With HSE06-D3(BJ)//r2SCAN+rVV10, we obtain for the reaction Sn(HCOO)2* + F* + HCOOH(g) → Sn(HCOO)3* + HF(g) at a top Sn atom (originally bonded to 5 O and 1 F) on fluorinated rutile SnO2(110), with 9.3 F per nm² (1.29 nm² cell) (remark: not checked against measurements; a state may be metastable; sensitive to the slab's thickness) a ligand-uptake reaction energy of 0.31 eV.